Crystal, Space group, Case, Functional, Remark, Result
WMoS4, P-6m2, "neutral W vacancy, under +3% of biaxial strain in the (0001) plane, 24-atom cell", PBE+D3(BJ), "doubtful: the moment doesn't fit the electron count, so bands are partly filled on this k-mesh", total magnetic moment per cell 0.688 Bohr magnetons; largest atomic spin magnetic moment 0.107 Bohr magnetons
B1 LiBr(001) surface, -, 8.3 Å film, GGA-PBE, -, E_surf 0.1 J m⁻²